DFT results

* LuSbF6 (P21/m, #11): PBE magnetic moment 0.00 μB per atom
* ZnMoN2 (P63mc, #186): r²SCAN magnetic moment 0.00 μB per atom
* MnPd3Ge2 (Pnma, #62): r²SCAN (remark: the magnetic order is undecided) magnetic moment 0.66 μB per atom
* BaHI (P4/nmm, #129): r2SCAN+rVV10 magnetic moment 0.00 μB per atom
* Ti2WCrOs4 (I4/mmm, #139): r²SCAN magnetic moment 0.41 μB per atom
* CoPSe (P213, #198): r2SCAN+rVV10 magnetic moment 0.00 μB per atom
* PbBiO2I (Cmcm, #63): r²SCAN magnetic moment 0.00 μB per atom
* CsC2N3 (C2, #5): r2SCAN+rVV10 magnetic moment 0.00 μB per atom
* Ba4PbO5 (I4): r2SCANh magnetic moment 0.00 μB per atom
* Hf5CuAl2 (I4/mcm, #140): r²SCAN magnetic moment 0.33 μB per atom
* La5Sn3 (I4/mcm): PBE magnetic moment 0.00 μB per atom
* AgBiTe2 (P4/mmm, #123): r2SCAN+rVV10 magnetic moment 0.00 μB per atom
* TlCl2 (I4/mcm): r2SCAN+rVV10 magnetic moment 0.00 μB per atom
* Ag3Ti3I14 (P1, #1): r2SCAN+rVV10 (remark: the magnetic order is undecided) magnetic moment 0.05 μB per atom
* ThCl2F2 (Immm, #71): r2SCAN+rVV10 magnetic moment 0.00 μB per atom
* FrLuSiS4 (P212121, #19): HSEsol magnetic moment 0.00 μB per atom
* Cs3FeSe3 (C2/m): r2SCAN+rVV10 magnetic moment 0.00 μB per atom
* MnO(OH) (Fdd2): r2SCAN+U magnetic moment 0.00 μB per atom
* RaOs2O6 (Fd-3m, #227): r²SCAN magnetic moment 0.00 μB per atom
* rhombohedral CuScO2: r2SCAN+rVV10 magnetic moment 0.00 μB per atom
* AcAsOSe2 (P21/m): r²SCAN magnetic moment 0.00 μB per atom
* Cu2SbTe (P21/c, #14): r²SCAN magnetic moment 0.00 μB per atom
* CrWN2 (Cmcm): r²SCAN magnetic moment 0.00 μB per atom
* ZnScF5 (I41md, #109): PBE magnetic moment 0.00 μB per atom